{"compound": "chalcopyrite SnZnP2", "system": "r2SCAN+rVV10 optimized structure", "method": "DFT (r2SCAN)", "ε_inf": 10.5, "experiment": "electronic permittivity 8.08 (chalcopyrite, 300 K)"}
{"compound": "half-Heusler NiHoSb", "method": "DFT-PBEsol", "enthalpy of formation [eV atom⁻¹]": -1.0}